Simulation summary

Formula & Symmetry & Theory & Result & measured \\
\hline
F$_{7}$GaGe & #52 & r2SCAN+rVV10 & ρ$_{calc}$ 4.03 g/cc; formation energy with respect to competing phases 15 meV per atom; crystal binding energy relative to isolated atoms 4.20 eV/atom & - \\
Hf5Nb3 & Pmma & r2SCAN meta-GGA & ρ$_{calc}$ 11.71 g/cc; formation energy with respect to competing phases 14 meV per atom; crystal binding energy relative to isolated atoms 6.37 eV/atom; DOS at E$_{F}$ 0.89 per eV per atom & - \\
AlHLiO & #10 & r2SCAN+rVV10 & ρ$_{calc}$ 1.87 g/cc; formation energy with respect to competing phases 153 meV per atom; crystal binding energy relative to isolated atoms 4.14 eV/atom & - \\
KSr5Ti4NbVN12 & P4mm & r2SCAN meta-GGA & ρ$_{calc}$ 4.63 g/cc; crystal binding energy relative to isolated atoms 5.49 eV/atom; DOS at E$_{F}$ 0.081 per eV per atom & - \\
InMo(BO3)2 & C2/c & r2SCAN meta-GGA & ρ$_{calc}$ 5.31 g/cc; crystal binding energy relative to isolated atoms 5.97 eV/atom & - \\
HgBe4Se5 & P21 & r2SCAN+rVV10 & ρ$_{calc}$ 5.54 g/cc; formation energy with respect to competing phases 35 meV per atom; crystal binding energy relative to isolated atoms 3.75 eV/atom & - \\
RuB$_{3}$ (ruthenium boride) & #11 & r2SCAN meta-GGA & ρ$_{calc}$ 6.63 g/cc; formation energy with respect to competing phases 49 meV per atom; crystal binding energy relative to isolated atoms 6.40 eV/atom; DOS at E$_{F}$ 0.16 per eV per atom & - \\
CaPbO$_{3}$ (calcium lead oxide) & #161 & r2SCAN+rVV10 & ρ$_{calc}$ 7.00 g/cc; formation energy with respect to competing phases 22 meV per atom; crystal binding energy relative to isolated atoms 4.77 eV/atom & - \\
TiTaMn2Ge2 & P-62m & r2SCAN meta-GGA & ρ$_{calc}$ 8.83 g/cc; formation energy with respect to competing phases 6 meV per atom; crystal binding energy relative to isolated atoms 4.94 eV/atom; DOS at E$_{F}$ 0.39 per eV per atom & - \\
Ca(BrO3)2 & Fdd2 & r2SCAN meta-GGA & ρ$_{calc}$ 3.70 g/cc; formation energy with respect to competing phases 98 meV per atom; crystal binding energy relative to isolated atoms 3.11 eV/atom & - \\
Sr$_{4}$CoN$_{3}$ (strontium cobalt nitride) & #139 & r2SCAN meta-GGA & ρ$_{calc}$ 3.98 g/cc; crystal binding energy relative to isolated atoms 3.90 eV/atom; DOS at E$_{F}$ 0.251 per eV per atom & - \\
Ba3Mo2As4 & Cm & r2SCAN meta-GGA & ρ$_{calc}$ 5.71 g/cc; formation energy with respect to competing phases 38 meV per atom; crystal binding energy relative to isolated atoms 4.14 eV/atom; DOS at E$_{F}$ 0.33 per eV per atom & - \\
Ca2FeNbO6 & P21/c & r2SCAN meta-GGA & ρ$_{calc}$ 4.62 g/cc; formation energy with respect to competing phases -11 meV per atom; crystal binding energy relative to isolated atoms 6.10 eV/atom & - \\
Zn$_{3}$MoN$_{4}$ (zinc molybdenum nitride) & #121 & r2SCAN meta-GGA & ρ$_{calc}$ 6.00 g/cc; crystal binding energy relative to isolated atoms 4.00 eV/atom & - \\
LiNbMoB$_{6}$ (lithium niobium molybdenum boride) & #187 & r2SCAN meta-GGA & ρ$_{calc}$ 5.55 g/cc; formation energy with respect to competing phases 5 meV per atom; crystal binding energy relative to isolated atoms 6.16 eV/atom; DOS at E$_{F}$ 0.18 per eV per atom & - \\
CdFeO$_{3}$ (cadmium iron oxide) & #62 & r2SCAN meta-GGA & ρ$_{calc}$ 6.88 g/cc; crystal binding energy relative to isolated atoms 4.20 eV/atom; DOS at E$_{F}$ 0.084 per eV per atom & - \\
intermetallic HfMnSn$_{2}$ & #4 & r2SCAN meta-GGA & ρ$_{calc}$ 9.28 g/cc; formation energy with respect to competing phases 91 meV per atom; crystal binding energy relative to isolated atoms 4.16 eV/atom; DOS at E$_{F}$ 0.43 per eV per atom & - \\
CoGaGeO$_{5}$ & #2 & r2SCAN+U & ρ$_{calc}$ 5.81 g/cc; formation energy with respect to competing phases 31 meV per atom & - \\
Ag$_{2}$CF$_{6}$O$_{2}$Ru & #2 & r2SCAN meta-GGA & ρ$_{calc}$ 4.01 g/cc; formation energy with respect to competing phases 28 meV per atom; crystal binding energy relative to isolated atoms 4.09 eV/atom & - \\
intermetallic CaZn$_{11}$ & #221 & r2SCAN meta-GGA & ρ$_{calc}$ 6.64 g/cc; formation energy with respect to competing phases 39 meV per atom; crystal binding energy relative to isolated atoms 1.68 eV/atom; DOS at E$_{F}$ 0.29 per eV per atom & - \\
CuGa2RhS5 & Cm & r2SCAN+rVV10 & ρ$_{calc}$ 4.54 g/cc; formation energy with respect to competing phases 6 meV per atom; crystal binding energy relative to isolated atoms 4.21 eV/atom & - \\
Zn$_{3}$Sn$_{3}$P$_{4}$ (zinc tin phosphide) & #1 & r2SCAN+rVV10 & ρ$_{calc}$ 4.80 g/cc; formation energy with respect to competing phases 20 meV per atom; crystal binding energy relative to isolated atoms 3.17 eV/atom & - \\
Ba$_{2}$PdO$_{3}$ (barium palladium oxide) & #71 & r2SCAN meta-GGA & ρ$_{calc}$ 6.78 g/cc; formation energy with respect to competing phases -59 meV per atom; crystal binding energy relative to isolated atoms 4.97 eV/atom & - \\
CaAg$_{4}$O$_{3}$ (calcium silver oxide) & #166 & r2SCAN meta-GGA & ρ$_{calc}$ 7.54 g/cc; formation energy with respect to competing phases 95 meV per atom; crystal binding energy relative to isolated atoms 3.60 eV/atom; DOS at E$_{F}$ 0.31 per eV per atom & - \\
AgMnSbO4F2 & P21/c & r2SCAN+U & ρ$_{calc}$ 5.85 g/cc; formation energy with respect to competing phases 14 meV per atom & - \\
ZrVTe$_{4}$ (zirconium vanadium telluride) & #2 & r2SCAN+rVV10 & ρ$_{calc}$ 6.16 g/cc; formation energy with respect to competing phases 154 meV per atom; crystal binding energy relative to isolated atoms 4.14 eV/atom; DOS at E$_{F}$ 0.36 per eV per atom & - \\
BiScSe$_{3}$ (bismuth scandium selenide) & #11 & r2SCAN+rVV10 & ρ$_{calc}$ 5.86 g/cc; formation energy with respect to competing phases 17 meV per atom; crystal binding energy relative to isolated atoms 4.16 eV/atom & - \\
LaSc$_{3}$InN$_{5}$ (lanthanum scandium indium nitride) & #143 & r2SCAN meta-GGA & ρ$_{calc}$ 5.51 g/cc; formation energy with respect to competing phases 114 meV per atom; crystal binding energy relative to isolated atoms 5.76 eV/atom; DOS at E$_{F}$ 0.04 per eV per atom & - \\
Sr13La6O19 & R-3 & r2SCAN meta-GGA & ρ$_{calc}$ 5.81 g/cc; crystal binding energy relative to isolated atoms 5.63 eV/atom & - \\
ScInHfS$_{5}$ (scandium indium hafnium sulfide) & #15 & r2SCAN+rVV10 & ρ$_{calc}$ 4.53 g/cc; formation energy with respect to competing phases 39 meV per atom; crystal binding energy relative to isolated atoms 5.19 eV/atom & - \\
Zr2S5 & P21/m & r2SCAN+rVV10 & ρ$_{calc}$ 3.73 g/cc; formation energy with respect to competing phases 2 meV per atom; crystal binding energy relative to isolated atoms 5.50 eV/atom & Zr2S5 (phase not stated): density = 4.1 g/cm³ \\
Bi$_{2}$AlO$_{5}$ (bismuth aluminum oxide) & #123 & r2SCAN+rVV10 & ρ$_{calc}$ 8.24 g/cc; formation energy with respect to competing phases 318 meV per atom; crystal binding energy relative to isolated atoms 4.49 eV/atom; DOS at E$_{F}$ 0.37 per eV per atom & - \\